Formula & Symmetry & System & Method & Workfunction [eV] \\
\hline
Sr2Rh5B4 & Fmmm & (010) surface & DFT-r2SCAN & 2.37 \\
Mn3Ir & P63/mmc & (20-21) surface & DFT-r2SCAN & 4.27 \\
Fe5Ge2 (10-17) & R-3m & - & r2SCAN+rVV10 & 4.62 \\
TiZrAs (1 1 4) & I4/mmm & - & DFT-r2SCAN & 3.54 \\